| crystal | symmetry | case | method | remark | result |
|---|---|---|---|---|---|
| hydroxylated monoclinic HfO₂(-111) surface (2.3 terminal OH/nm², 2.3 bridging OH/nm²) | - | surface O atom (bonded to 3 Hf, and to Al of the adsorbate; 1.3 Å below the adsorbate-free surface's top heavy atom) beside intact adsorbed AlMe2(OiPr), 0.76 nm⁻² coverage | PBEsol ΔSCF on r²SCAN+rVV10 geometries | its lab check passed, but had no case like this | O 1s binding energy (referenced to the vacuum level of the adsorbate-free surface, calibrated to one measured line) 535.31 eV; O 1s chemical shift referenced to the substrate's own O 1s line -0.04 eV |
| SiMe3Cl adsorbed on hydroxylated hexagonal La2O3(0001), with 10.0 OH per nm² | - | undissociated, 0.83 molecules/nm² | RPBE-D3//r²SCAN+rVV10 | not checked against measurements; one of several forms of this termination; the surface is metastable, as it has a lower form; at best metastable, as a reacted form is lower in r2SCAN+rVV10 | E_ads (negative for stable adsorption) -0.68 eV |
| amorphous In₂O₃ | - | In atom (bonded to 5 O; 3.64 Å from the defect) at interstitial H (charge -1; as H on metal; nearest metals In at 1.8 Å, In at 1.9 Å, In at 3.2 Å, In at 3.3 Å and In at 3.4 Å) | DFT (r2SCAN) | not checked against measurements; a learned potential made the glass; usually not the lowest form at this charge; includes a lasting rearrangement of the glass; without the cell's charged background, about 0.2 eV higher per unit of positive charge; with the core hole its sign may differ | In 1s BE shift (initial state only) vs. mean In BE of the defect-free film 0.43 eV; initial-state ΔBE(In 1s) vs. the same atom without the defect 0.08 eV |
| α-cristobalite SiO2(101) with 4.9 single silanols per nm² | - | etch step (*O)3SnF + HCl(g) → (*O)2SnClF···*OH (HCl adding across the Sn-O back bond; Sn in place of the reacting Si atom), 1.63 nm² cell | RPBE//r²SCAN+rVV10 | not checked against measurements | adsorption energy ΔE_ads of the unreacted species (more negative = more strongly bound) -0.13 eV; E_rxn (product minus isolated reactants) -0.53 eV; ΔE_rxn (separated reactants → product, best site found) -0.71 eV |
| InP | F-43m | Ca on In's site at the antiphase boundary on (110), after sliding sideways from the ideal structure, charge -1 | HSE06 on r²SCAN geometries | not checked against measurements; the reference site may not be converged | E_seg at the site nearest the fault plane, negative for binding 0.785 eV; ΔE_seg (most favorable site near the fault, negative = segregation favored) -0.183 eV |
| GaN | - | diffusion of N-site F via N vacancies, path: the lowest for long-range travel within one plane, charge +3 | DFT (r2SCAN) | the pair may not be bound; a rival form or path lies close; not checked against measurements | activation volume for migration (positive when the barrier increases with pressure) 4.7 Å3; slope of migration energy vs. tensile biaxial strain in the (001) plane -97 meV/%; lower limit over orientations of the slope of hopping barrier versus tensile strain, uniaxial loading along [100] -52 meV/%; (∂Em/∂ε)_max over orientations, uniaxial stress along [100], tension positive -18 meV/% |
| Zr₃Au₂Al | Fd-3m | after r2SCAN structural relaxation | LAK | - | ρ₀ × λ, isotropic constant electron mean free path 30.2 ×10⁻¹⁶ Ω m² |
| NiSi | Pnma | H migration by the interstitial mechanism | PBEsol on rescaled r²SCAN geometries | not checked against measurements | activation barrier for 3D migration neglecting zero-point vibrational energy 0.46 eV; ZPE-corrected 3D migration barrier (ZPE from r2SCAN) 0.45 eV |
| third transition state in the aqueous cleavage of the Si-H bond of Si(OH)F2-H by OH⁻ | - | 3 further explicit waters, etchant at 1 mol/L, associative path; at this point: 2 H transfers | B3LYP-D4/C-PCM | - | Si–H distance to the leaving group 4.381 Å; absolute value of the imaginary frequency 1333 cm^-1 |
| free-standing (101) slab of tetragonal (P42/nmc) ZrO₂ with 4 cation layers | - | indices based on a 3.6 × 3.6 × 5.2 Å unit cell, bare surfaces | HSE06 on r²SCAN+rVV10 geometries | not checked against measurements; the k-mesh can miss a band edge | two-surface average ionization energy (IE) 7.83 eV; Eea averaged over the two sides 2.49 eV; calculated VBM–CBM gap (counting any surface states) 5.34 eV |
| gaseous GaMe2(tBu)⁺ | - | doublet, cation of: (tert-butyl)dimethylgallium | ωB97X-D3(BJ) | - | Hirshfeld atomic charge of Ga 0.64 e; charge per CH3 ligand (Hirshfeld) -0.02 e; net charge on the tert-butyl ligand from Hirshfeld population analysis 0.40 e; net Hirshfeld spin population at the Ga site 0.15; Hirshfeld Nα − Nβ for each methyl ligand 0.05; Hirshfeld spin population on the tert-butyl ligand 0.76 |
| InAs (F-43m) with O on 3.7% of the As sites (6.6×10²⁰ cm⁻³) | - | periodic array of neutral dopants, at the undoped r2SCAN+rVV10 lattice, no spin-orbit coupling | TASK on r²SCAN geometries | not checked against measurements; its carriers are neither clearly free nor bound; the conduction band edge is ill-defined | E(lowest split CBM level, doped) − E_CBM(undoped) -0.882 eV; spectral weight carried by the lowest level arising from the conduction-band-edge splitting 51 %; E(2nd-lowest split CBM level, doped) − E_CBM(undoped) 0.558 eV; spectral weight of the second-lowest level formed by splitting of the conduction band edge Ec 45 % |